ZnTiV(PO4)3 [Cc]
functional: r²SCAN+U
elastic tensor component C11: 206 GPa
elastic tensor component C12: 95.4 GPa
elastic tensor component C13: 109 GPa
elastic tensor component C22: 250 GPa
elastic tensor component C23: 119 GPa
elastic tensor component C33: 226 GPa

V5WRu2 [No. 139]
functional: r2SCAN
bare Drude plasma energy: 5.13 eV
lowest of the three principal unscreened plasma energies: 4.58 eV
lowest plasmon energy: 11.05 eV
solar absorptance αs (opaque): 36 %
visible light transmittance of a 10 nm film: 13 %
hyperbolic window width: 0.00 eV

K2HfSe3 [No. 63]
functional: r²SCAN+rVV10
me* (DOS): 1.1 m₀
NC (300 K): 3e+19 per cm³
E_CB2 − E_CB1: 0.99 eV
hole effective mass: 0.70 m₀
hole density-of-states effective mass: 1.3 m₀
effective DOS Nv (T = 300 K): 3.6e+19 per cm³

PuMg2H7 [P41212]
functional: r2SCAN
on-site magnetic moment m_Pu: 4.26 Bohr magnetons

Cm2TeI2 [No. 166]
functional: r²SCAN+rVV10
formation energy E_f calculated with spin–orbit coupling (SOC): -1.377 eV per atom
DOS(EF) (with SOC): 0.33 per eV per atom

CsNaSiS3 [No. 2]
functional: r²SCAN+rVV10
computed direct band gap: 3.61 eV

Ti6IrSn [No. 38]
functional: r2SCAN
Ti 3d orbital occupancy per atom: 2.9
centre of gravity of the occupied Ti 3d states with respect to the Fermi energy: -1.46 eV
Ir 5d orbital occupancy per atom: 7.9
centre of gravity of the occupied Ir 5d states with respect to the Fermi energy: -3.16 eV
Sn 5s orbital occupancy per atom: 1.4
centre of gravity of the occupied Sn 5s states with respect to the Fermi energy: -8.42 eV

RuIrGaAl [Pmmm]
functional: r2SCAN
Vzz(Ru): -4.41 ×10²¹ V/m²
EFG asymmetry (Ru): 0.27
unsigned quadrupole coupling constant (QCC) of Ru: 49.1 MHz
highest Ru NQR frequency: 14.5 MHz
Vzz(Ga): -1.84 ×10²¹ V/m²
EFG asymmetry (Ga): 0.13

Ba2AgGaSe5 [No. 36]
functional: r²SCAN+rVV10
mean Bader atomic volume of silver: 21.0 Å³
mean Bader atomic volume of barium: 26.8 Å³
mean Bader atomic volume of gallium: 14.5 Å³
mean Bader atomic volume of selenium: 32.1 Å³

ZnC4N6 [Pnma]
functional: r²SCAN+rVV10
in-plane me*: 1.2 m₀
me* (DOS): 3.8 m₀
NC (300 K): 1.8e+20 per cm³
E_CB2 − E_CB1: 0.00 eV
hole effective mass: 9.8 m₀
intralayer hole effective mass: 6.8 m₀

C8H12N6O4 [No. 14]
functional: r²SCAN with spin–orbit coupling
hole-band spin splitting: 0.00 meV
valence-band spin-splitting coefficient α: 0.00 eV Å
conduction-band spin splitting: 0.00 meV
coefficient α of the linear-in-k spin splitting in the conduction band: 0.00 eV Å

Tl2Mn3O8 [C2/m]
functional: r²SCAN+U
Vzz(Tl): -16.0 ×10²¹ V/m²
EFG asymmetry (Tl): 0.46

SrCuScTe3 [No. 63]
functional: r²SCAN+rVV10
V/N: 27.5 Å³ per atom

ScHf2Zr7 [No. 71]
functional: r2SCAN
free-carrier plasma frequency: 2.98 eV
Fermi-surface rms average of vF: 2.92 ×10⁵ m/s
ρλ: 17.8 ×10⁻¹⁶ Ω m²
ωp,min: 2.54 eV
max. plasma freq.: 3.22 eV
product of bulk resistivity and mean free path (ρ0λ) along the optimal axis: 14.5 ×10⁻¹⁶ Ω m²

Sr2ZnRhO6 [No. 225]
functional: r2SCAN
average Bader charge of Sr: 1.65 e
average Bader charge of Zn: 1.45 e
average Bader charge of Rh: 1.99 e
average Bader charge of O: -1.12 e

CrO(PO4) [No. 2]
functional: r²SCAN+U
elastic tensor component C11: 129 GPa
elastic tensor component C12: 67.3 GPa
elastic tensor component C13: 33.7 GPa
elastic tensor component C22: 120 GPa
elastic tensor component C23: 24.1 GPa
elastic tensor component C33: 74.8 GPa

Sc6P2Te3Se [No. 12]
functional: r2SCAN
optical reflectivity R at 450 nm: 29 %
optical reflectivity R at 550 nm: 29 %
optical reflectivity R at 633 nm: 32 %
optical reflectivity R at 650 nm: 32 %

BiAlSe2 [No. 15]
functional: r²SCAN+rVV10
Bi 6s orbital occupancy per atom: 1.9
centre of gravity of the occupied Bi 6s states with respect to the Fermi energy: -10.82 eV
Bi 6p orbital occupancy per atom: 2.8
centre of gravity of the occupied Bi 6p states with respect to the Fermi energy: -2.76 eV
Al 3p orbital occupancy per atom: 1.8
Se 4p orbital occupancy per atom: 4.6

Tl3RuO7 [No. 55]
functional: HSE06
computed band-gap energy: 0.21 eV

Sr3Rh2O6 [No. 167]
functional: r2SCAN
effective mass of holes in the a–b plane: 9.3 m₀
hole effective mass along [001]: 1.5 m₀

C14H11NO3S [P-1]
functional: r²SCAN+rVV10
formation energy per atom: -0.18 eV per atom

BaAu4As2 [No. 12]
functional: r²SCAN+rVV10
interband ε2 at 0.5 eV: 24
interband ε2 at 0.75 eV: 23
interband ε2 at 1 eV: 22
interband ε2 at 1.25 eV: 18
interband ε2 at 1.5 eV: 17
interband ε2 at 2 eV: 16

Ba2RuIrGa6 [No. 225]
functional: r2SCAN
V/N: 22.6 Å³ per atom

Ba8Se3S4 [No. 12]
functional: r²SCAN+rVV10
electron population outside the atomic regions per formula unit: 0.43